Simulation summary

Q: What does BEEF-vdW on rescaled rev-vdW-DF2 geometries give for outward diffusion of S at the Si-terminated tetragonal WSi2(112) surface (1.2 S atoms/nm², from its most stable site 2.15 to 4.3 Å deep to that up to 2.15 Å deep) (remark: not checked against measurements; metastable, as a structure with a displaced host atom lies over 1 eV lower; a lower route may have been missed; the saddle leads to a state with a displaced host atom; not the effective barrier, as the route passes a lower minimum that would trap the atom)?
A: The energy of the saddle point relative to the starting site (without zero-point energy) is 0.63 eV.